Simulation summary

Q: What does LDA give for N at the O position (NO) (site 3 of 3) in double perovskite MgLa$_{2}$HfO$_{6}$ (8.33% N substitution)?
A: The net μ$_{spin}$ per cell is 1 Bohr magnetons and the largest local spin magnetic moment μ$_{spin}$ is 0.481 Bohr magnetons.

Q: What does r2SCAN+rVV10 give for Fe at the Zn position (FeZn) in KLiZnO$_{2}$ (C2/m, monoclinic) (1-in-6 replacement)?
A: The net μ$_{spin}$ per cell is 4 Bohr magnetons and the largest local spin magnetic moment μ$_{spin}$ is 3.258 Bohr magnetons.